1. LuTaO₄ (lutetium tantalate) (space group Pnc2): MACE-MPA-0 (machine-learned potential) energy relative to the P2/c order 21.60 meV/atom
2. Hf₂N₂O (space group P-1): DFT-LDA (remark: doubtful: it includes the strain energy of another functional's geometry) energy relative to the P2/c order 12.49 meV/atom